{"formula": "diamond cubic Si", "sg": "Fd-3m", "case": "C on Si's site next to Pt on Si's site, charge -1, spin 1/2, about Cs symmetry, nucleus: Si with 4 Si at 2.35 to 2.37 Å, 3.8 Å from the atom with the most spin, mean of 2 alike", "xc": "DD-PBE0 on HSE06 geometries", "remark": "the isotropic part lacks core polarization", "Si-29 contact hyperfine constant [MHz]": -36.2, "axial component b of the ²⁹Si hyperfine tensor (A∥ = a + 2b) [MHz]": -3.40}